Simulation summary

At the rev-vdW-DF2 level, ZrNbFe4Sn2 [P4/mmm] shows a volume of 15 Å³/atom.

According to r2SCAN meta-GGA, a Fe$_{2}$Co$_{4}$AlGe(0001) slab [R-3m, rhombohedral] has a work function of 4.8 eV.